Crystal & Symmetry & Functional & Result \\
\hline
As$_{2}$FeY$_{6}$ & Pmc2$_{1}$ & r2SCAN & net spin moment 0.27 μB/atom \\
BaCu$_{2}$Zn & R3m & r2SCAN & average Bader volume of Ba 30.7 Å3; average Bader volume of Cu 19.6 Å3; average Bader volume of Zn 19.6 Å3 \\
ordered Sr$_{0.25}$Ca$_{0.75}$Pt & P4/mmm & r2SCAN & C11 112 GPa; C12 43.0 GPa; C13 65.2 GPa; C33 92.7 GPa; C44 32.4 GPa; C66 15.7 GPa \\
O$_{4}$SnV & Cmmm & HSE06 & size of the largest magnetic moment inside any vanadium atomic sphere 0.82 Bohr magnetons \\